DFT results

At the PBEsol on rescaled r²SCAN geometries level, a freestanding (111) thin film (t = 3 nm) of cubic molybdenum (Mo) (Im3̄m) (33-layer slab at 300 K, current in the [101̄] direction) (remark: not checked against measurements) shows a Sharvin conductance per width GSh/W at a Fermi-level offset of -0.2 eV of 22.2 G₀/nm, a Sharvin conductance per width GSh/W at a Fermi-level offset of -0.1 eV of 22.4 G₀/nm, a Sharvin conductance per width GSh/W at a Fermi-level offset of +0.1 eV of 20.5 G₀/nm and a Sharvin conductance per width GSh/W at a Fermi-level offset of +0.2 eV of 22.3 G₀/nm. According to PBEsol + non-self-consistent spin-orbit coupling on rescaled r²SCAN geometries, a freestanding (001) thin film (t = 1.77 nm) of tetragonal niobium arsenide (NbAs) (I4₁md) (thickness: 12 atomic layers, termination: asymmetric (Nb on top), top-side adsorbate: ordered N at 8.3 atoms/nm², temperature: 300 K, transport axis: in-plane <100> with the higher conductance) (remark: not checked against measurements) has a Sharvin conductance per width GSh/W at a Fermi-level offset of -0.2 eV of 9.79 G₀/nm, a Sharvin conductance per width GSh/W at a Fermi-level offset of -0.1 eV of 9.31 G₀/nm, a Sharvin conductance per width GSh/W at a Fermi-level offset of +0.1 eV of 5.30 G₀/nm and a Sharvin conductance per width GSh/W at a Fermi-level offset of +0.2 eV of 4.67 G₀/nm. According to RPBE on rescaled r²SCAN geometries, a free-standing 1.07 nm thick (111) film of NiAl (Pm-3m) (13 atomic layers, both faces Al-terminated, with 7.1 H atoms/nm² adsorbed in an ordered layer on the top face, 300 K, current along [10-1]) (remark: not checked against measurements) has a Sharvin conductance per width GSh/W at a Fermi-level offset of -0.2 eV of 8.70 G₀/nm, a Sharvin conductance per width GSh/W at a Fermi-level offset of -0.1 eV of 9.52 G₀/nm, a Sharvin conductance per width GSh/W at a Fermi-level offset of +0.1 eV of 9.75 G₀/nm and a Sharvin conductance per width GSh/W at a Fermi-level offset of +0.2 eV of 10.4 G₀/nm. According to RPBE on rescaled r²SCAN geometries, a freestanding (100) thin film (t = 0.75 nm) of cubic ruthenium aluminide (RuAl) (Pm3̄m) (5 atomic layers, Al-terminated on both sides, ordered H adlayer of 5.6 atoms/nm² on the top surface, T = 300 K, transport along [011]) (remark: not checked against measurements) has a ballistic conductance per unit width of 5.18 G₀/nm, a ballistic Landauer conductance per cross-sectional area G/A of 0.532 ×10¹⁵ S/m², a ballistic conductance per unit area normalised by its bulk value of 0.401, a σ/σ_bulk in the constant relaxation time approximation with τ = τ_bulk of 0.374 and a G_bal/G_bal,clean along the same crystal direction of 1.15. At the r²SCAN on rescaled PBEsol geometries level, a freestanding (111) thin film (t = 1 nm) of cubic cobalt (Co) (Fm3̄m) (5-layer slab at 300 K, current in the [12̄1] direction) (remark: not checked against measurements; a lower magnetic state may have been missed) shows a ballistic conductance per unit width of 14.6 G₀/nm, a ballistic Landauer conductance per cross-sectional area G/A of 1.12 ×10¹⁵ S/m², a ballistic conductance per unit area normalised by its bulk value of 0.879, a σ/σ_bulk in the constant relaxation time approximation with τ = τ_bulk of 0.872 and a majority-spin ballistic conductance fraction G_maj/(G_maj + G_min) of 49 %. According to RPBE on rescaled r²SCAN geometries, a freestanding (112̄0) thin film (t = 1.35 nm) of hexagonal ruthenium (Ru) (P6₃/mmc) (10-layer slab at 300 K, current in the [11̄00] direction) (remark: not checked against measurements; functionals differ widely on its moments) has a Sharvin conductance per width GSh/W at a Fermi-level offset of -0.2 eV of 11.4 G₀/nm, a Sharvin conductance per width GSh/W at a Fermi-level offset of -0.1 eV of 12.9 G₀/nm, a Sharvin conductance per width GSh/W at a Fermi-level offset of +0.1 eV of 14.9 G₀/nm and a Sharvin conductance per width GSh/W at a Fermi-level offset of +0.2 eV of 14.8 G₀/nm. According to PBEsol + non-self-consistent spin-orbit coupling on rescaled r²SCAN geometries, a freestanding (111) thin film (t = 0.44 nm) of cubic iridium (Ir) (Fm3̄m) (2-layer slab at 300 K, current in the [12̄1] direction) (remark: not checked against measurements) has a ballistic conductance per unit width of 11.5 G₀/nm, a ballistic Landauer conductance per cross-sectional area G/A of 2.01 ×10¹⁵ S/m², a ballistic conductance per unit area normalised by its bulk value of 1.05 and a σ/σ_bulk in the constant relaxation time approximation with τ = τ_bulk of 0.705. According to PBEsol on rescaled r²SCAN geometries, a free-standing 3.02 nm thick (0001) film of MoP (P-6m2) (19 atomic layers, both faces Mo-terminated, 300 K, current along [11-20]) (remark: not checked against measurements) has a Sharvin conductance per width GSh/W at a Fermi-level offset of -0.2 eV of 22.9 G₀/nm, a Sharvin conductance per width GSh/W at a Fermi-level offset of -0.1 eV of 24.3 G₀/nm, a Sharvin conductance per width GSh/W at a Fermi-level offset of +0.1 eV of 21.7 G₀/nm and a Sharvin conductance per width GSh/W at a Fermi-level offset of +0.2 eV of 21.0 G₀/nm. At the PBEsol on rescaled r²SCAN geometries level, a freestanding (100) thin film (t = 2.99 nm) of cubic aluminum (Al) (Fm3̄m) (15-layer slab at 300 K, current in the [011] direction) (remark: not checked against measurements) shows a Sharvin conductance per width GSh/W at a Fermi-level offset of -0.2 eV of 51.4 G₀/nm, a Sharvin conductance per width GSh/W at a Fermi-level offset of -0.1 eV of 51.8 G₀/nm, a Sharvin conductance per width GSh/W at a Fermi-level offset of +0.1 eV of 53.1 G₀/nm and a Sharvin conductance per width GSh/W at a Fermi-level offset of +0.2 eV of 54.2 G₀/nm. According to PBEsol + non-self-consistent spin-orbit coupling on rescaled r²SCAN geometries, a freestanding (0001) thin film (t = 1.51 nm) of hexagonal osmium (Os) (P6₃/mmc) (7-layer slab at 300 K, current in the [112̄0] direction) (remark: not checked against measurements) has a ballistic conductance per unit width of 25.0 G₀/nm, a ballistic Landauer conductance per cross-sectional area G/A of 1.29 ×10¹⁵ S/m², a ballistic conductance per unit area normalised by its bulk value of 1.14 and a σ/σ_bulk in the constant relaxation time approximation with τ = τ_bulk of 1.01. At the DFT-r2SCAN level, a freestanding (111) thin film (t = 1.24 nm) of cubic copper (Cu) (Fm3̄m) (slab of 6 atomic layers, ordered F adlayer (9 atoms/nm²) on the top surface, 300 K, transport along [101̄]) (remark: not checked against measurements) shows a Sharvin conductance per width GSh/W at a Fermi-level offset of -0.2 eV of 12.4 G₀/nm, a Sharvin conductance per width GSh/W at a Fermi-level offset of -0.1 eV of 13.2 G₀/nm, a Sharvin conductance per width GSh/W at a Fermi-level offset of +0.1 eV of 14.1 G₀/nm and a Sharvin conductance per width GSh/W at a Fermi-level offset of +0.2 eV of 14.6 G₀/nm. According to PBEsol on rescaled r²SCAN geometries, a freestanding (110) thin film (t = 0.67 nm) of cubic rhodium (Rh) (Fm3̄m) (slab of 5 atomic layers, ordered Cl adlayer (9.8 atoms/nm²) on the top surface, 300 K, transport along [001]) (remark: not checked against measurements; functionals differ widely on its moments; the adsorbed atoms are so close that they probably repel and overlap) has a Sharvin conductance per width GSh/W at a Fermi-level offset of -0.2 eV of 11.8 G₀/nm, a Sharvin conductance per width GSh/W at a Fermi-level offset of -0.1 eV of 12.6 G₀/nm, a Sharvin conductance per width GSh/W at a Fermi-level offset of +0.1 eV of 11.1 G₀/nm and a Sharvin conductance per width GSh/W at a Fermi-level offset of +0.2 eV of 12.0 G₀/nm. At the RPBE on rescaled r²SCAN geometries level, a freestanding (110) thin film (t = 0.75 nm) of cubic titanium nitride (TiN) (Fm3̄m) (5-layer slab at 300 K, current in the [001] direction) (remark: not checked against measurements) shows a ballistic conductance per unit width of 7.88 G₀/nm, a ballistic Landauer conductance per cross-sectional area G/A of 0.808 ×10¹⁵ S/m², a ballistic conductance per unit area normalised by its bulk value of 0.736 and a σ/σ_bulk in the constant relaxation time approximation with τ = τ_bulk of 0.467. According to PBEsol on rescaled r²SCAN geometries, a freestanding (100) thin film (t = 3.13 nm) of cubic rhodium aluminide (RhAl) (Pm3̄m) (conduction along [011] at 300 K, 21 layers of atoms, each face ending in aluminum) (remark: not checked against measurements) has a ballistic conductance per unit width of 20.1 G₀/nm, a ballistic Landauer conductance per cross-sectional area G/A of 0.498 ×10¹⁵ S/m², a ballistic conductance per unit area normalised by its bulk value of 1.18, a σ/σ_bulk in the constant relaxation time approximation with τ = τ_bulk of 0.877 and a proportion of the ballistic conductance G_bal in the spin channel with the higher transmission of 50 %. At the PBEsol on rescaled r²SCAN geometries level, a freestanding (010) thin film (t = 1.17 nm) of orthorhombic nickel monosilicide (NiSi) (Pnma) (slab of 7 atomic layers, ordered H adlayer (3.5 atoms/nm²) on the top surface, 300 K, transport along [100]) (remark: not checked against measurements) shows a ballistic conductance per unit width of 7.54 G₀/nm, a ballistic Landauer conductance per cross-sectional area G/A of 0.502 ×10¹⁵ S/m², a ballistic conductance per unit area normalised by its bulk value of 0.767, a σ/σ_bulk in the constant relaxation time approximation with τ = τ_bulk of 0.490 and a G_bal/G_bal,clean along the same crystal direction of 0.836. According to RPBE on rescaled r²SCAN geometries, a free-standing 0.91 nm thick (110) film of WSi2 (I4/mmm) (4 atomic layers, 300 K, current along [1-10]) (remark: not checked against measurements) has a ballistic conductance per unit width of 6.65 G₀/nm, a ballistic Landauer conductance per cross-sectional area G/A of 0.561 ×10¹⁵ S/m², a ballistic conductance per unit area normalised by its bulk value of 4.22 and a σ/σ_bulk in the constant relaxation time approximation with τ = τ_bulk of 2.71. According to PBEsol on rescaled r²SCAN geometries, a freestanding (100) thin film (t = 0.8 nm) of tetragonal copper dialuminide (CuAl₂) (I4/mcm) (8 atomic layers, Al termination on both faces, as-cut d12 = 1.09 Å to the subsurface Al layer, ordered F overlayer on the top face, coverage 3.5 atoms nm⁻², T = 300 K, I ∥ [010]) (remark: not checked against measurements) has a ballistic conductance per unit width of 8.29 G₀/nm, a ballistic Landauer conductance per cross-sectional area G/A of 0.802 ×10¹⁵ S/m², a ballistic conductance per unit area normalised by its bulk value of 0.840, a σ/σ_bulk in the constant relaxation time approximation with τ = τ_bulk of 0.702 and a G_bal/G_bal,clean along the same crystal direction of 1.05. At the PBEsol on rescaled r²SCAN geometries level, a freestanding (111) thin film (t = 1.89 nm) of cubic scandium trialuminide (Al₃Sc) (Pm3̄m) (8-layer slab at 300 K, current in the [101̄] direction) (remark: not checked against measurements) shows a Sharvin conductance per width GSh/W at a Fermi-level offset of -0.2 eV of 11.0 G₀/nm, a Sharvin conductance per width GSh/W at a Fermi-level offset of -0.1 eV of 11.0 G₀/nm, a Sharvin conductance per width GSh/W at a Fermi-level offset of +0.1 eV of 8.64 G₀/nm and a Sharvin conductance per width GSh/W at a Fermi-level offset of +0.2 eV of 9.45 G₀/nm. At the RPBE on rescaled r²SCAN geometries level, a freestanding (111) thin film (t = 0.92 nm) of tetragonal titanium aluminide (TiAl) (P4/mmm) (4-atomic-layer film at 300 K, current flow parallel to [11̄0], indexed in the four-atom cell setting) (remark: not checked against measurements; functionals differ widely on its moments) shows a Sharvin conductance per width GSh/W at a Fermi-level offset of -0.2 eV of 6.48 G₀/nm, a Sharvin conductance per width GSh/W at a Fermi-level offset of -0.1 eV of 5.95 G₀/nm, a Sharvin conductance per width GSh/W at a Fermi-level offset of +0.1 eV of 7.32 G₀/nm and a Sharvin conductance per width GSh/W at a Fermi-level offset of +0.2 eV of 6.86 G₀/nm. At the PBEsol on rescaled r²SCAN geometries level, a freestanding (0001) thin film (t = 4.12 nm) of hexagonal tungsten carbide (WC) (P6̄m2) (conduction along [112̄0] at 300 K, 29 layers of atoms, each face ending in tungsten) (remark: not checked against measurements) shows a Sharvin conductance per width GSh/W at a Fermi-level offset of -0.2 eV of 22.3 G₀/nm, a Sharvin conductance per width GSh/W at a Fermi-level offset of -0.1 eV of 19.7 G₀/nm, a Sharvin conductance per width GSh/W at a Fermi-level offset of +0.1 eV of 15.7 G₀/nm and a Sharvin conductance per width GSh/W at a Fermi-level offset of +0.2 eV of 13.5 G₀/nm. According to RPBE on rescaled r²SCAN geometries, a free-standing 1.81 nm thick (110) film of MoSi2 (I4/mmm) (8 atomic layers, 300 K, current along [1-1-1]) (remark: not checked against measurements) has a ballistic conductance per unit width of 6.86 G₀/nm, a ballistic Landauer conductance per cross-sectional area G/A of 0.291 ×10¹⁵ S/m², a ballistic conductance per unit area normalised by its bulk value of 2.00 and a σ/σ_bulk in the constant relaxation time approximation with τ = τ_bulk of 1.12. At the RPBE on rescaled r²SCAN geometries level, a free-standing 0.59 nm thick (001) film of TaAs (I41md) (4 atomic layers, unlike faces with the top one Ta-terminated, 300 K, current along the less conductive in-plane <100> axis) (remark: not checked against measurements) shows a ballistic conductance per unit width of 3.34 G₀/nm, a ballistic Landauer conductance per cross-sectional area G/A of 0.438 ×10¹⁵ S/m², a ballistic conductance per unit area normalised by its bulk value of 10.8, a σ/σ_bulk in the constant relaxation time approximation with τ = τ_bulk of 6.44 and a majority-spin ballistic conductance fraction G_maj/(G_maj + G_min) of 61 %. At the PBEsol on rescaled r²SCAN geometries level, a free-standing 1.16 nm thick (100) film of Ta (Im-3m) (7 atomic layers, 300 K, current along [001]) (remark: not checked against measurements) shows a ballistic conductance per unit width of 16.1 G₀/nm, a ballistic Landauer conductance per cross-sectional area G/A of 1.08 ×10¹⁵ S/m², a ballistic conductance per unit area normalised by its bulk value of 0.586 and a σ/σ_bulk in the constant relaxation time approximation with τ = τ_bulk of 0.467. According to PBEsol on rescaled r²SCAN geometries, a freestanding (100) thin film (t = 0.46 nm) of cubic zirconium nitride (ZrN) (Fm3̄m) (2-layer slab at 300 K, current in the [001] direction) (remark: not checked against measurements) has a Sharvin conductance per width GSh/W at a Fermi-level offset of -0.2 eV of 6.33 G₀/nm, a Sharvin conductance per width GSh/W at a Fermi-level offset of -0.1 eV of 6.97 G₀/nm, a Sharvin conductance per width GSh/W at a Fermi-level offset of +0.1 eV of 7.77 G₀/nm and a Sharvin conductance per width GSh/W at a Fermi-level offset of +0.2 eV of 8.18 G₀/nm.